Relaxed structures from a DFT study of Ta on Si's site at the Frank partial of vacancy type in Si (Fd-3m)

They can include metastable forms and reference structures, such as a clean host or a free molecule. Learned potentials proposed many of the starting structures, and made any amorphous part.

The defect in the dipole's cell (Si615Ta, net moment 1 μB), relaxed in r2SCAN:
616
Lattice="21.269 -20.057 -2.2998 19.0102 20.057 1.6686 0 0 15.3992" pbc="T T T"
Si 34.024 -6.047 -0.565
Si 34.023 -3.647 -0.574
Si 29.546 -3.193 -0.557
Si 36.259 -2.789 -0.593
Si 36.256 -0.394 -0.602
Si 31.85 -7.056 -0.531
Si 22.992 -13.392 -0.357
Si 23.021 -11.042 -0.364
Si 29.713 -10.605 -0.443
Si 25.251 -10.178 -0.395
Si 25.28 -7.823 -0.4
Si 20.735 -7.303 -0.362
Si 27.472 -6.838 -0.441
Si 20.724 -4.997 -0.365
Si 27.48 -4.473 -0.424
Si 16.349 -4.166 -0.351
Si 22.922 -4.228 -0.376
Si 18.619 -1.135 -0.385
Si 18.427 -17.279 -0.319
Si 20.703 -16.527 -0.334
Si 20.734 -14.178 -0.332
Si 16.184 -13.313 -0.29
Si 16.198 -10.952 -0.288
Si 18.48 -10.341 -0.326
Si 18.496 -8.023 -0.338
Si 14.023 -6.873 -0.293
Si 14.042 -4.54 -0.333
Si 22.775 -1.946 -0.32
Si 11.762 -9.703 -0.188
Si 11.733 -7.316 -0.16
Si 24.89 -1.134 -0.243
Si 24.671 1.134 -0.241
Si 7.359 -6.047 -0.08
Si 26.859 1.635 -0.058
Si 7.393 -3.631 -0.039
Si 9.664 -2.882 -0.046
Si 0.563 0.391 0.035
Si 2.813 -0.381 0.052
Si 7.314 0.438 0.135
Si 9.552 -0.348 0.243
Si 13.196 -1.365 1.267
Si 32.888 -0.437 1.316
Si 39.691 -0.381 1.319
Ta 28.235 0.035 1.276
Si 37.441 0.394 1.308
Si 30.705 -6.327 1.398
Si 30.695 -3.893 1.389
Si 32.871 -2.88 1.358
Si 15.475 -1.138 1.421
Si 30.698 0.489 1.371
Si 30.58 3.016 1.446
Si 32.878 3.687 1.394
Si 32.918 6.101 1.424
Si 26.368 -13.264 1.54
Si 26.394 -10.889 1.527
Si 28.576 -9.893 1.489
Si 28.605 -7.506 1.485
Si 24.115 -7.171 1.534
Si 24.101 -4.852 1.54
Si 26.283 -3.931 1.512
Si 19.636 -1.919 1.549
Si 15.449 1.127 1.519
Si 28.551 7.374 1.501
Si 28.523 9.758 1.525
Si 21.855 -17.289 1.588
Si 24.115 -16.493 1.576
Si 17.312 -14.125 1.627
Si 24.138 -14.131 1.566
Si 19.589 -13.428 1.598
Si 19.617 -11.09 1.595
Si 21.87 -10.329 1.566
Si 15.114 -10.083 1.646
Si 21.889 -7.999 1.559
Si 15.113 -7.74 1.627
Si 17.403 -7.236 1.59
Si 17.427 -4.939 1.575
Si 19.646 -4.224 1.567
Si 12.971 -3.65 1.591
Si 26.281 -1.633 1.58
Si 21.783 -1.153 1.602
Si 17.558 1.947 1.59
Si 23.957 4.193 1.629
Si 26.254 4.612 1.635
Si 26.259 6.94 1.606
Si 21.789 8.043 1.644
Si 21.8 10.362 1.647
Si 24.08 10.99 1.615
Si 24.093 13.35 1.628
Si 12.841 -10.627 1.721
Si 21.727 1.149 1.664
Si 23.875 1.918 1.741
Si 17.367 4.225 1.669
Si 12.779 4.415 1.735
Si 19.565 5.004 1.654
Si 19.552 7.312 1.667
Si 14.994 7.803 1.711
Si 15.022 10.163 1.72
Si 17.25 11.041 1.688
Si 17.276 13.394 1.693
Si 19.531 14.187 1.669
Si 19.557 16.537 1.681
Si 21.831 17.293 1.669
Si 8.415 -6.987 1.829
Si 10.661 -6.361 1.791
Si 10.666 -3.943 1.837
Si 12.804 6.793 1.754
Si 10.561 10.594 1.779
Si 3.973 -3.548 1.917
Si 6.246 -2.8 1.904
Si 10.696 3.141 1.933
Si 6.229 3.656 1.938
Si 6.239 6.049 1.913
Si 8.419 7.048 1.879
Si 6.194 -0.388 2.034
Si 3.954 0.407 1.988
Si 3.992 2.799 1.95
Si 10.572 0.677 2.225
Si 12.618 -0.117 3.134
Si 36.313 -0.397 3.224
Si 34.079 0.405 3.212
Si 31.855 -7.063 3.316
Si 34.031 -6.056 3.279
Si 34.037 -3.66 3.27
Si 36.271 -2.792 3.25
Si 29.455 -0.769 3.32
Si 34.016 2.824 3.301
Si 36.289 3.568 3.281
Si 29.713 -10.606 3.409
Si 27.467 -6.828 3.425
Si 27.483 -4.462 3.434
Si 29.563 -3.22 3.353
Si 16.475 -1.898 3.366
Si 14.238 1.583 3.438
Si 29.611 4.046 3.4
Si 29.625 6.445 3.416
Si 31.873 7.045 3.367
Si 18.43 -17.278 3.531
Si 20.705 -16.527 3.516
Si 20.736 -14.177 3.518
Si 22.993 -13.391 3.495
Si 23.023 -11.041 3.488
Si 18.483 -10.337 3.525
Si 25.252 -10.176 3.459
Si 18.504 -8.017 3.512
Si 25.28 -7.821 3.457
Si 20.745 -7.293 3.489
Si 20.744 -4.983 3.488
Si 14.043 -4.541 3.517
Si 16.349 -4.166 3.499
Si 22.948 -4.211 3.476
Si 22.878 -1.921 3.491
Si 18.62 -1.137 3.463
Si 25.023 -1.125 3.489
Si 25.125 1.142 3.541
Si 18.57 1.162 3.517
Si 27.488 1.294 3.51
Si 27.323 3.651 3.535
Si 25.177 7.79 3.54
Si 25.172 10.132 3.533
Si 27.446 10.683 3.468
Si 16.183 -13.318 3.561
Si 16.2 -10.954 3.563
Si 14.024 -6.873 3.558
Si 20.715 1.933 3.574
Si 13.98 3.866 3.634
Si 20.668 4.24 3.57
Si 16.169 4.818 3.604
Si 22.885 4.961 3.559
Si 16.162 7.145 3.627
Si 22.893 7.261 3.563
Si 18.388 7.994 3.598
Si 18.402 10.327 3.606
Si 20.655 11.1 3.578
Si 13.902 13.26 3.649
Si 20.68 13.439 3.587
Si 16.129 14.135 3.622
Si 22.956 14.146 3.562
Si 16.146 16.499 3.623
Si 18.404 17.299 3.609
Si 11.762 -9.702 3.664
Si 11.733 -7.316 3.691
Si 11.666 7.487 3.692
Si 11.701 9.876 3.694
Si 13.879 10.882 3.651
Si 7.358 -6.047 3.77
Si 7.391 -3.63 3.811
Si 9.662 -2.882 3.804
Si 9.56 6.317 3.803
Si 2.812 -0.379 3.901
Si 0.562 0.392 3.884
Si 7.365 2.873 3.867
Si 9.549 3.888 3.851
Si 7.311 0.438 3.984
Si 9.549 -0.348 4.092
Si 30.774 0.326 5.031
Si 13.193 -1.366 5.115
Si 32.994 -0.451 5.115
Si 30.744 -3.949 5.242
Si 32.91 -2.889 5.199
Si 39.695 -0.38 5.173
Si 37.448 0.393 5.162
Si 30.615 2.901 5.249
Si 32.879 3.659 5.241
Si 28.576 -9.895 5.343
Si 28.612 -7.509 5.34
Si 30.729 -6.361 5.263
Si 15.473 -1.138 5.267
Si 32.919 6.082 5.273
Si 21.854 -17.289 5.439
Si 24.115 -16.493 5.427
Si 24.138 -14.131 5.417
Si 19.593 -13.423 5.448
Si 26.368 -13.265 5.392
Si 19.623 -11.084 5.445
Si 26.395 -10.89 5.38
Si 21.877 -10.317 5.416
Si 21.9 -7.983 5.411
Si 17.404 -7.235 5.439
Si 24.126 -7.139 5.387
Si 17.431 -4.937 5.423
Si 24.133 -4.81 5.397
Si 19.652 -4.221 5.413
Si 26.318 -3.854 5.38
Si 12.97 -3.65 5.44
Si 19.674 -1.915 5.376
Si 21.834 -1.154 5.411
Si 15.448 1.127 5.366
Si 21.839 1.149 5.446
Si 17.559 1.947 5.433
Si 26.277 6.901 5.444
Si 28.557 7.382 5.357
Si 28.522 9.763 5.381
Si 17.316 -14.123 5.477
Si 15.112 -10.088 5.495
Si 15.114 -7.743 5.477
Si 26.145 -1.547 5.482
Si 24.024 1.884 5.464
Si 17.369 4.225 5.514
Si 23.973 4.166 5.469
Si 26.269 4.562 5.461
Si 19.569 5.004 5.497
Si 19.552 7.311 5.515
Si 21.789 8.04 5.49
Si 21.801 10.36 5.496
Si 17.248 11.042 5.536
Si 24.08 10.989 5.464
Si 24.093 13.35 5.478
Si 17.275 13.395 5.541
Si 19.53 14.188 5.517
Si 19.557 16.538 5.529
Si 21.831 17.295 5.517
Si 12.838 -10.637 5.57
Si 10.66 -6.361 5.64
Si 12.777 4.417 5.583
Si 12.802 6.795 5.603
Si 14.991 7.805 5.56
Si 15.021 10.165 5.569
Si 10.563 10.59 5.627
Si 8.414 -6.986 5.68
Si 10.665 -3.943 5.687
Si 27.769 0.176 5.738
Si 8.418 7.048 5.731
Si 3.972 -3.545 5.766
Si 6.245 -2.799 5.753
Si 3.953 0.406 5.84
Si 3.991 2.799 5.801
Si 10.695 3.141 5.782
Si 6.229 3.656 5.789
Si 6.239 6.049 5.764
Si 6.193 -0.387 5.885
Si 10.568 0.676 6.073
Si 29.711 -0.677 6.879
Si 12.615 -0.119 6.98
Si 34.036 -6.058 7.135
Si 34.047 -3.662 7.123
Si 29.59 -3.151 7.132
Si 36.278 -2.792 7.104
Si 36.32 -0.398 7.083
Si 34.089 0.4 7.054
Si 34.024 2.818 7.148
Si 36.293 3.569 7.132
Si 31.867 -7.08 7.179
Si 16.49 -1.896 7.203
Si 29.627 3.982 7.207
Si 29.627 6.404 7.25
Si 31.869 7.031 7.212
Si 22.994 -13.387 7.345
Si 23.026 -11.035 7.337
Si 29.715 -10.609 7.262
Si 25.255 -10.165 7.308
Si 25.289 -7.806 7.305
Si 20.74 -7.296 7.339
Si 27.477 -6.802 7.271
Si 20.738 -4.988 7.337
Si 27.509 -4.424 7.284
Si 16.352 -4.164 7.346
Si 22.94 -4.214 7.326
Si 18.641 -1.138 7.29
Si 18.616 1.163 7.333
Si 14.23 1.583 7.28
Si 27.445 10.685 7.319
Si 18.43 -17.278 7.383
Si 20.705 -16.525 7.368
Si 20.737 -14.175 7.369
Si 16.182 -13.32 7.409
Si 16.199 -10.956 7.412
Si 18.481 -10.339 7.374
Si 18.501 -8.02 7.362
Si 14.024 -6.874 7.406
Si 14.044 -4.54 7.366
Si 22.804 -1.931 7.363
Si 24.917 -1.105 7.407
Si 20.775 1.927 7.365
Si 27.324 3.679 7.4
Si 20.67 4.233 7.411
Si 16.169 4.819 7.449
Si 22.885 4.947 7.393
Si 22.898 7.25 7.401
Si 25.184 7.773 7.372
Si 18.385 7.996 7.443
Si 25.174 10.121 7.375
Si 20.654 11.102 7.424
Si 20.678 13.441 7.436
Si 22.954 14.151 7.408
Si 11.761 -9.706 7.511
Si 11.733 -7.318 7.539
Si 24.888 1.161 7.493
Si 13.98 3.867 7.481
Si 16.16 7.146 7.474
Si 11.667 7.487 7.543
Si 11.702 9.876 7.546
Si 18.401 10.329 7.454
Si 13.88 10.882 7.502
Si 13.904 13.259 7.501
Si 16.13 14.134 7.472
Si 16.149 16.498 7.474
Si 18.406 17.299 7.459
Si 7.357 -6.044 7.62
Si 7.391 -3.629 7.661
Si 9.662 -2.881 7.653
Si 0.561 0.391 7.739
Si 27.165 1.381 7.67
Si 7.366 2.873 7.717
Si 9.55 3.887 7.702
Si 9.56 6.317 7.654
Si 2.811 -0.38 7.755
Si 7.311 0.438 7.837
Si 9.55 -0.348 7.944
Si 30.725 0.36 8.849
Si 32.958 -0.429 8.947
Si 32.905 -2.868 9.041
Si 13.204 -1.365 8.959
Si 39.692 -0.381 9.03
Si 37.444 0.394 9.022
Si 30.718 -6.328 9.094
Si 30.729 -3.894 9.061
Si 15.486 -1.137 9.107
Si 30.611 2.909 9.099
Si 32.88 3.657 9.089
Si 32.918 6.078 9.121
Si 26.368 -13.262 9.241
Si 26.395 -10.886 9.227
Si 28.576 -9.888 9.19
Si 28.612 -7.498 9.184
Si 24.125 -7.14 9.235
Si 24.127 -4.811 9.245
Si 26.315 -3.858 9.227
Si 19.633 -1.919 9.235
Si 15.458 1.128 9.193
Si 17.57 1.946 9.246
Si 28.554 7.362 9.194
Si 28.523 9.75 9.224
Si 21.853 -17.289 9.29
Si 24.114 -16.493 9.277
Si 17.312 -14.125 9.327
Si 24.138 -14.13 9.267
Si 19.591 -13.424 9.298
Si 19.621 -11.085 9.294
Si 21.875 -10.318 9.266
Si 15.108 -10.091 9.343
Si 21.898 -7.985 9.26
Si 15.109 -7.746 9.326
Si 17.399 -7.24 9.288
Si 17.424 -4.942 9.272
Si 19.643 -4.225 9.262
Si 12.972 -3.649 9.288
Si 21.778 -1.15 9.282
Si 21.727 1.15 9.331
Si 23.949 4.19 9.329
Si 26.25 4.576 9.316
Si 19.565 5.002 9.337
Si 26.266 6.913 9.296
Si 21.788 8.039 9.327
Si 21.799 10.359 9.339
Si 24.077 10.996 9.301
Si 24.091 13.354 9.321
Si 12.835 -10.639 9.418
Si 26.091 -1.562 9.363
Si 23.87 1.917 9.401
Si 17.367 4.223 9.358
Si 12.78 4.416 9.433
Si 19.551 7.31 9.357
Si 14.993 7.803 9.41
Si 15.022 10.164 9.42
Si 17.249 11.041 9.387
Si 17.276 13.394 9.393
Si 19.531 14.188 9.368
Si 19.557 16.538 9.381
Si 21.83 17.294 9.369
Si 8.416 -6.986 9.527
Si 10.661 -6.359 9.488
Si 10.666 -3.942 9.535
Si 12.804 6.793 9.454
Si 10.569 10.578 9.487
Si 3.972 -3.548 9.617
Si 6.244 -2.799 9.604
Si 10.698 3.14 9.631
Si 6.228 3.655 9.64
Si 6.239 6.048 9.614
Si 8.419 7.045 9.582
Si 6.191 -0.388 9.736
Si 27.695 0.148 9.711
Si 3.95 0.406 9.693
Si 3.99 2.798 9.652
Si 10.58 0.675 9.924
Si 29.693 -0.67 10.71
Si 12.633 -0.114 10.828
Si 36.289 -0.395 10.936
Si 34.046 0.403 10.908
Si 31.857 -7.059 11.015
Si 34.031 -6.049 10.982
Si 34.034 -3.652 10.971
Si 29.581 -3.143 10.976
Si 36.268 -2.79 10.954
Si 34.016 2.82 11.001
Si 36.288 3.567 10.983
Si 29.716 -10.609 11.104
Si 27.476 -6.802 11.118
Si 27.504 -4.422 11.133
Si 16.474 -1.899 11.059
Si 14.259 1.583 11.125
Si 29.612 3.984 11.056
Si 29.619 6.405 11.099
Si 31.864 7.028 11.06
Si 18.423 -17.278 11.234
Si 20.701 -16.527 11.218
Si 20.735 -14.176 11.218
Si 22.992 -13.388 11.194
Si 23.025 -11.036 11.186
Si 18.478 -10.342 11.223
Si 25.254 -10.166 11.156
Si 18.496 -8.023 11.211
Si 25.287 -7.807 11.153
Si 20.735 -7.3 11.188
Si 20.729 -4.994 11.186
Si 14.04 -4.541 11.215
Si 16.346 -4.167 11.195
Si 22.929 -4.219 11.175
Si 22.761 -1.938 11.222
Si 18.618 -1.137 11.154
Si 18.535 1.162 11.188
Si 20.668 1.938 11.227
Si 22.861 4.973 11.247
Si 25.164 7.812 11.205
Si 25.167 10.148 11.216
Si 27.445 10.684 11.163
Si 16.178 -13.321 11.259
Si 16.195 -10.958 11.261
Si 14.021 -6.875 11.256
Si 24.866 -1.112 11.274
Si 27.306 3.697 11.254
Si 13.984 3.864 11.33
Si 20.649 4.245 11.261
Si 16.173 4.815 11.298
Si 16.164 7.143 11.324
Si 22.883 7.271 11.252
Si 18.39 7.992 11.293
Si 18.403 10.325 11.304
Si 20.656 11.098 11.273
Si 20.679 13.438 11.286
Si 16.132 14.134 11.325
Si 22.955 14.146 11.259
Si 16.149 16.498 11.328
Si 18.407 17.299 11.312
Si 11.76 -9.703 11.359
Si 11.731 -7.317 11.388
Si 24.823 1.154 11.367
Si 11.67 7.481 11.396
Si 11.707 9.868 11.401
Si 13.882 10.88 11.355
Si 13.907 13.258 11.355
Si 7.359 -6.046 11.468
Si 7.392 -3.63 11.51
Si 9.664 -2.882 11.503
Si 9.563 6.313 11.503
Si 2.807 -0.381 11.608
Si 0.555 0.391 11.595
Si 27.091 1.409 11.584
Si 7.367 2.871 11.566
Si 9.552 3.884 11.551
Si 7.316 0.437 11.683
Si 9.555 -0.348 11.791
Si 30.656 0.377 12.715
Si 13.2 -1.362 12.813
Si 32.905 -0.425 12.812
Si 30.713 -6.331 12.942
Si 30.718 -3.896 12.91
Si 32.891 -2.866 12.896
Si 39.673 -0.381 12.883
Si 37.414 0.393 12.877
Si 32.869 3.659 12.939
Si 28.578 -9.897 13.033
Si 28.613 -7.512 13.025
Si 15.479 -1.137 12.967
Si 30.594 2.924 12.956
Si 32.912 6.08 12.971
Si 28.547 7.373 13.041
Si 21.855 -17.29 13.138
Si 24.115 -16.493 13.125
Si 24.138 -14.131 13.115
Si 19.589 -13.426 13.147
Si 26.368 -13.265 13.088
Si 19.618 -11.087 13.143
Si 26.395 -10.891 13.074
Si 21.873 -10.321 13.114
Si 21.894 -7.988 13.108
Si 17.397 -7.241 13.138
Si 24.12 -7.145 13.083
Si 17.418 -4.943 13.122
Si 24.117 -4.817 13.092
Si 19.636 -4.228 13.112
Si 26.305 -3.866 13.075
Si 12.972 -3.647 13.139
Si 19.624 -1.922 13.094
Si 21.768 -1.151 13.149
Si 15.453 1.128 13.065
Si 17.563 1.947 13.132
Si 26.211 4.665 13.118
Si 26.245 6.977 13.123
Si 28.522 9.758 13.072
Si 17.309 -14.125 13.176
Si 15.108 -10.09 13.193
Si 15.108 -7.745 13.176
Si 26.048 -1.574 13.213
Si 21.639 1.15 13.166
Si 23.757 1.937 13.222
Si 17.365 4.225 13.215
Si 23.925 4.206 13.175
Si 19.563 5.005 13.199
Si 19.55 7.312 13.214
Si 21.786 8.044 13.188
Si 21.799 10.363 13.194
Si 17.251 11.039 13.238
Si 24.078 10.992 13.159
Si 17.276 13.393 13.245
Si 24.092 13.351 13.175
Si 19.532 14.186 13.219
Si 19.556 16.537 13.233
Si 21.83 17.292 13.22
Si 12.833 -10.634 13.268
Si 10.661 -6.36 13.339
Si 12.782 4.411 13.284
Si 12.807 6.789 13.306
Si 14.996 7.801 13.261
Si 15.024 10.162 13.272
Si 10.564 10.591 13.329
Si 8.415 -6.987 13.377
Si 10.667 -3.942 13.386
Si 8.421 7.045 13.428
Si 3.974 -3.549 13.467
Si 6.246 -2.8 13.453
Si 3.957 0.405 13.539
Si 3.992 2.798 13.5
Si 10.698 3.139 13.482
Si 6.23 3.655 13.488
Si 6.24 6.048 13.462
Si 6.196 -0.388 13.584
Si 27.603 0.158 13.613
Si 10.575 0.675 13.774
Si 29.623 -0.718 14.567
Si 12.622 -0.118 14.683
Si 33.994 0.407 14.777
Si 36.282 3.566 14.834
Si 16.474 -1.897 14.915
Si 34.001 2.828 14.855
Si 29.596 3.999 14.906
Si 29.614 6.417 14.947
Si 31.861 7.035 14.909
Si 14.242 1.581 14.986
Si 27.271 3.85 15.035
Si 27.445 10.684 15.015
Si 18.565 1.165 15.067
Si 20.708 1.936 15.125
Si 20.655 4.242 15.121
Si 22.867 4.971 15.113
Si 22.887 7.269 15.111
Si 25.171 7.797 15.08
Si 18.389 7.993 15.148
Si 25.169 10.137 15.078
Si 20.656 11.1 15.127
Si 20.68 13.439 15.137
Si 22.957 14.146 15.111
Si 13.982 3.863 15.184
Si 16.171 4.815 15.154
Si 16.164 7.143 15.177
Si 11.668 7.487 15.242
Si 11.701 9.878 15.246
Si 18.404 10.326 15.156
Si 13.879 10.884 15.203
Si 13.9 13.264 15.204
Si 16.127 14.136 15.175
Si 16.141 16.501 15.178
Si 18.401 17.299 15.162
Si 7.367 2.873 15.416
Si 9.551 3.887 15.401
Si 9.562 6.317 15.353
